Simulation summary

Al/Ru-terminated RuAl(110) with adsorbed H<sub>2</sub>
functional: detailed balance with unit sticking on optB88-vdW//rev-vdW-DF2
remark: the same calculation in rev-vdW-DF2 missed its lab check on binding energies
log10(k<sub>d</sub>/s⁻¹) for desorption at 200 °C: 7.4
log10(k<sub>d</sub>/s⁻¹) for desorption at 300 °C: 8.6
log10(k<sub>d</sub>/s⁻¹) for desorption at 400 °C: 9.4